We ran HSE06 ΔSCF on r2SCAN geometries on an O atom (of a hydroxyl; neighbours Zn at 1.95 Å (which has 4 O), Zn at 2.07 Å (4 O), Zn at 2.17 Å (4 O); H at 1.011 Å; 1.01 Å from the defect) at interstitial H (charge +1; as a hydroxyl; nearest metals Zn at 2.3 Å, Zn at 2.4 Å, Zn at 2.8 Å, Zn at 2.8 Å and Zn at 2.8 Å) in amorphous In-Zn-O with In:Zn = 1:5 (remark: a learned potential made the glass; without the cell's charged background, about 0.2 eV higher per unit of positive charge) and found that its O 1s BE shift vs. mean O BE of the defect-free film is 1.41 eV.

We ran r²SCAN on AlAs (F-43m) (under a constant hydrostatic pressure of 4 GPa, in tension along [100], other stresses relaxed, stress and strain counted from the hydrostatic state) and found that its d(Al–As) of the most stretched bond at tensile strain ε = 12.5% is 2.468 Å, its d(Al–As) of the most stretched bond at tensile strain ε = 15% is 2.482 Å, its d(Al–As) of the most stretched bond at tensile strain ε = 17.5% is 2.498 Å, its d(Al–As) of the most stretched bond at tensile strain ε = 20% is 2.515 Å, its d(Al–As) of the most stretched bond at tensile strain ε = 22.5% is 2.534 Å and its d(Al–As) of the most stretched bond at tensile strain ε = 25% is 2.553 Å.